loss of CH3C(CH2)CH3 from adsorbed Zr(CH3C(CH2)CH3)Br3, giving ZrBr3* + CH3C(CH2)CH3* on Al-terminated D023-ZrAl3(110) | rev-vdW-DF2 (remark: close to its periodic image, so may depend on the cell's size) | Zr-C distance in the transition state (breaking bond) 4.08 Å | magnitude of the transition state's imaginary frequency (rigid slab) 76 cm-1 | net Bader charge on the adsorbate in the transition state -1.83 e | zero-point correction to the forward barrier -0.03 eV